Simulation summary

Task: estimate the r²SCAN result for LaHfN2 [Fd-3m].
Answer: bulk modulus 197 GPa

Q: What does r²SCAN give for the (110) surface of Zr6ReOs2 [I4/mcm]?
A: The surface energy is 1.93 J/m².

Task: estimate the optB86b-vdW result for PaGeTe [P4/nmm].
Answer: energy of formation -0.70 eV per atom

Q: What does r²SCAN+U give for CsTaW6SbO24(NO2) [P1]?
A: The volume is 15.3 Å³ per atom.

Q: What does r²SCAN+U give for Na2Ni5O10 [C2/m] (temperature: 300)?
A: The share of the heat-carrying phonons' scattering that is by four-phonon collisions at 300 K by the Boltzmann equation in r2SCAN+U is 5.8 % and the free path beyond which half of the heat is carried at 300 K by the Boltzmann equation in r2SCAN+U is 25.1 nm.

Task: estimate the r²SCAN result for CaSiAs2 [Pna21].
Answer: net moment 0.00 μB per atom

Task: estimate the r²SCAN result for the (4 0 -1) facet of monoclinic AlNbO4.
Answer: surface energy 0.90 J/m²

Task: estimate the r²SCAN+D4 result for ordered GeTe0.875Se0.125 [R3m].
Answer: energy of formation -0.06 eV per atom

Task: estimate the Boltzmann transport with scattering in proportion to the density of states (r²SCAN's bands fitted to HSE06's, with spin-orbit coupling) result for ZrTeS [P21/m] (temperature: 600, bands: hse06).
Answer: Seebeck coefficient without doping at 600 K, with scattering in proportion to the density of states 134 μV/K

Q: What does derived from AMSET without the carriers' screening of phonons (r²SCAN's bands fitted to HSE06's, with spin-orbit coupling), and from the phonons' Boltzmann equation (r²SCAN) give for Cu3HgZn2GaSiTe8 [P222]?
A: The peak figure of merit with holes at 600 K for the lattice scaled from 300 K is 0.52.

Task: estimate the rev-vdW-DF2 result for Pb2BiAuS4 [Cm].
Answer: volume 26.1 Å³ per atom

Q: What does HSE06 give for ScTa3S6 [P6322]?
A: The net moment is 0.00 μB per atom.